Pb2TiSiO6 (P4/mmm) by vdW-DF-C09 -> reciprocal of the direction-averaged inverse hole effective mass 0.400 m₀
WCd₂ZnN₄ (#7) by GLLB-SC -> reciprocal of the direction-averaged inverse hole effective mass 1.388 m₀
Zn₂Cd₂S₃Se (#160) by r2SCAN+D3(BJ) -> reciprocal of the direction-averaged inverse hole effective mass 0.435 m₀
Mg2GeSnO6 (Cc) by DFT (LDA) -> reciprocal of the direction-averaged inverse hole effective mass 4.411 m₀
Ga5B2N7 (R3m) by DFT (r2SCAN) -> reciprocal of the direction-averaged inverse hole effective mass 0.497 m₀
Mo4SSe7 (Cm) by GFN1-xTB (tight binding) (remark: doubtful: it relaxed to a cell whose proportions differ from the given one's by over 8%) -> reciprocal of the direction-averaged inverse hole effective mass 1.246 m₀
AlGaO₃ (#155) by DFT (LDA) (remark: doubtful) -> reciprocal of the direction-averaged inverse hole effective mass 1.488 m₀
GeSc₄Te₇ (#164), +1.6% (0001) biaxial strain, out-of-plane dimension fixed by DFT (PBE) -> reciprocal of the direction-averaged inverse hole effective mass 0.456 m₀